First-principles data

## MoTa2(001) surface (space group Fmmm, no. 69), slab thickness = 6.8 Å
GGA-PBEsol results
near-Fermi-level density of states (DOS, window half-width ≈ 0.2 eV): 1.165 states/eV per atom

## Sn2Ge2SSe3 (space group Pm, no. 6), 2D sheet, 2-layer-thick film
LDA results
remark: doubtful
ionisation energy: 5.02 eV

## Co2B(101) surface (space group I4/mcm, no. 140), slab thickness = 4.8 Å
optB88-vdW results
remark: doubtful: it includes the strain energy of another functional's geometry
specific surface energy: 2.91 J m⁻²

## 2H-SnS2, 2D sheet, 2-layer-thick film
r²SCAN+D3(BJ) results
electron affinity: 5.18 eV
expt.: SnS2 (P-3m1): electron affinity 4.2 eV